Calculated properties

Task: estimate the mBEEF result for Al2AuSrGe (I4mm).
Answer: electronic density of states near the Fermi level (within about 0.2 eV) 0.251 states/eV per atom